r2SCAN meta-GGA run on K5Na(S2O6)2Cl2 (space group P4/mnc) finished: electrons per atom (filled shells, K 3p) = 6.0, band centre from the valence band top (filled shells, K 3p) = -11.04 eV, electrons per atom (filled shells, S 3p) = 1.8, band centre from the valence band top (filled shells, S 3p) = -6.50 eV, electrons per atom (filled shells, Cl 3p) = 5.8, band centre from the valence band top (filled shells, Cl 3p) = -0.18 eV
r2SCAN+rVV10 run on C2H5LiS (lithium ethanethiolate) (space group P21/c) finished: electrons per atom (filled shells, C 2p) = 3.6, band centre from the valence band top (filled shells, C 2p) = -4.58 eV, electrons per atom (filled shells, H 1s) = 0.6, band centre from the valence band top (filled shells, H 1s) = -5.73 eV, electrons per atom (filled shells, S 3p) = 4.2, band centre from the valence band top (filled shells, S 3p) = -3.21 eV